Calculated properties

| Formula | Space group | System | Functional | Result |
|---|---|---|---|---|
| ZrN | P63/mmc | -3% uniaxial strain along [1-100] | r2SCAN | density of states within about 0.2 eV of the Fermi level 0.271 states/eV per atom; energy relative to the unstrained cell 15.87 meV/atom; uniaxial stress, positive in tension -13.87 GPa |
| Cu2PdH2 | I4/mmm, no. 139 | - | PBEsol | density of states within about 0.2 eV of the Fermi level 0.233 states/eV per atom; Drude plasma energy (mean over directions) 5.576 eV; Drude plasma energy (in the basal plane) 5.708 eV; Drude plasma energy (along c) 5.302 eV; resistivity times mean free path, ρλ (mean over directions) 11.28 10⁻¹⁶ Ω m²; resistivity times mean free path, ρλ (in the basal plane) 9.601 10⁻¹⁶ Ω m² |